Calculated properties

With DFT-r2SCAN, we obtain for AcVO4 in P21/c (temperature: 600) a lattice thermal conductivity along c at 600 K by the Boltzmann equation in r2SCAN of 1.65 W/(m K).